DFT (PBEsol) run on AlB₆Nb₂ in P6/mmm, #191 finished: volume = 8.8 Å³/atom
HISS+SOC run on SrAs₃ (strontium triarsenide) in C2/m, #12 finished: volume = 25.3 Å³/atom